Fe2Er2GeSe8 (space group Cmc21) by PBE (remark: 4f levels left out) → theoretical E_CBM − E_VBM over the mesh k-points only (may exceed the true E_g, taken as 0 if below 0.1 eV) 0.33 eV
HfZrTi2S8 (space group Pmm2) by PBE → theoretical direct band gap 0.675 eV
WSnO5 (space group Pmc21), +2% [001] uniaxial strain by PBEsol → static relative permittivity 8.5
Pb2SnSe2Te (space group P3m1), at 1.5 GPa by PBEsol → mean atomic volume 29.0 Å³/atom
ZrSiC2 (space group P3m1) by r2SCAN → orientationally averaged effective hole mass (harmonic average) 0.808 m0
Zr2LaNaO6 (space group P4/mmm) by MACE-MPA-0+D3(BJ) (machine-learned potential) → ΔH_f -3.31 eV atom⁻¹
W3HfSi4 (space group Pmm2) by BLYP → density of states within about 0.2 eV of the Fermi energy 0.406 states/eV per atom
α-Ti (space group P63/mmc), +1% biaxial strain in the (0001) plane, other dimensions held by GFN1-xTB (tight binding) (remark: without LO-TO splitting) → maximum zone-center phonon frequency (no LO-TO splitting) 297 cm⁻¹
Hg3MgS2Te2 (space group P3m1) by PBE+D3(BJ) → lowest optical-branch frequency at the BZ center (negative for an imaginary mode) 12.15 cm⁻¹
Ti2CSi (space group Pmm2), (001) biaxial strain, ε = +2.4% by PBEsol → cell parameter a 2.864 angstrom, cell parameter along the b axis 3.027 angstrom, c-axis lattice parameter 6.329 angstrom, volumetric mass density 4.110 g/cm^3, average nearest-neighbour interatomic distance 2.276 angstrom, distance from titanium to the closest atom in its first coordination shell 2.114 angstrom
Sr2HfRuO6 (space group C2/m), +1.5% biaxial strain in the (001) plane by vdW-DF-cx → net spin moment 0.20 μB/atom
TaHfN2 (space group P-6m2), +0.5% [0001] uniaxial strain by RPBE+SOC → theoretical bandgap energy 0.00 eV